ScInO3 in R-3, (0001) surface, 4.8 Å film / PBE / surface energy γ 1.11 J/m²
rock-salt InN in Fm-3m, (001) surface, 9.3 Å film / LDA (remark: doubtful: it includes the strain energy of another functional's geometry) / surface energy γ 1.09 J/m²